According to DFT-PBEsol, a single Ni adatom at a square-microfacet (A-type) step on the Mg(0001) surface (remark: the same calculation in r2SCAN+rVV10 missed its lab check on barriers; the adatom is metastable, as it's lower once it enters or rearranges the surface; it may sink or react before it hops) has an activation energy for adatom hopping on the upper terrace of 0.134 eV, a step-edge diffusion barrier (hopping along the step's foot) of 0.760 eV, a downhill exchange barrier at the step, from the upper edge of 0.134 eV and an ESB for descent by exchange (descent transition state relative to terrace transition state) of 0.000 eV.
According to RPBE, a stepped Al(100) surface with a single In adatom at a close-packed step (remark: the same calculation in r2SCAN+rVV10 missed its lab check on barriers) has an activation energy for adatom hopping on the upper terrace of 0.227 eV, a step-edge diffusion barrier (hopping along the step's foot) of 0.113 eV, a hopping barrier for interlayer transport down the step, measured from the upper-edge site of 0.421 eV, an Ehrlich–Schwoebel barrier for hopping (step-descent saddle energy minus terrace saddle energy) of 0.149 eV, a downhill exchange barrier at the step, from the upper edge of 0.774 eV and an ESB for descent by exchange (descent transition state relative to terrace transition state) of 0.502 eV.
According to RPBE, a single Sb adatom at an A step (with a square microfacet) of Ag(111) (remark: the same calculation in r2SCAN+rVV10 missed its lab check on barriers) has an activation energy for adatom hopping on the upper terrace of 0.064 eV, a step-edge diffusion barrier (hopping along the step's foot) of 0.369 eV, a hopping barrier for interlayer transport down the step, measured from the upper-edge site of 0.602 eV, an Ehrlich–Schwoebel barrier for hopping (step-descent saddle energy minus terrace saddle energy) of 0.421 eV, a downhill exchange barrier at the step, from the upper edge of 0.050 eV and an ESB for descent by exchange (descent transition state relative to terrace transition state) of -0.131 eV.
According to RPBE, an isolated Pt adatom at the B-type step (triangular microfacet) on Os(0001) (remark: the same calculation in r2SCAN+rVV10 missed its lab check on barriers) has an activation energy for adatom hopping on the upper terrace of 0.346 eV, a step-edge diffusion barrier (hopping along the step's foot) of 0.653 eV, a hopping barrier for interlayer transport down the step, measured from the upper-edge site of 0.299 eV and an Ehrlich–Schwoebel barrier for hopping (step-descent saddle energy minus terrace saddle energy) of -0.205 eV.